Computed values

At the binary-encounter-Bethe (BEB) theory on Hartree-Fock orbitals with an ωB97M-V threshold level, gaseous 4-MeC6H4NH2 (name: 4-methylaniline) (remark: not checked against measurements) shows an electron energy at the peak of the ionisation cross section of 74 eV.
According to r²SCAN ΔSCF, a Ga atom (neighbours O at 1.83, 1.83 and 1.88 Å; H at 1.59 Å; nearest metal Zn at 3.06 Å; 1.59 Å from the defect) at an O vacancy holding two H (charge 0; as two H on metals; the missing O was bonded to 2 Ga and 2 Zn; nearest metals Ga at 1.8 Å, Zn at 2.1 Å, Ga at 2.7 Å, Zn at 2.7 Å and Zn at 3.6 Å) in low-density amorphous InGaZnO4 (5.24 g/cm³) (remark: not checked against measurements; a learned potential made the glass; includes a lasting rearrangement of the glass) has a Ga 2p core-level shift (CLS) from the mean Ga binding energy in the pristine film of -0.06 eV.